- orthorhombic C5H7O2Tl (Iba2): r2SCAN+rVV10 shifted to the HSE06 gap direct absorption edge (α = 1 μm⁻¹) 4.15 eV, calculated absorption onset energy minus bandgap 0.23 eV, direct absorption edge (α = 10 μm⁻¹) 4.20 eV, optical absorption coefficient for vertical transitions at a wavelength of 589 nm 0.00 per μm, limiting efficiency of a 0.5-micrometre-thick solar cell based on the direct absorption spectrum 0.0 %
- tetragonal C6H8FNO2 (P4_1): r2SCAN+rVV10 shifted to the HSE06 gap direct absorption edge (α = 1 μm⁻¹) 7.17 eV, calculated absorption onset energy minus bandgap 0.03 eV, direct absorption edge (α = 10 μm⁻¹) 7.67 eV, optical absorption coefficient for vertical transitions at a wavelength of 589 nm 0.00 per μm, limiting efficiency of a 0.5-micrometre-thick solar cell based on the direct absorption spectrum 0.0 %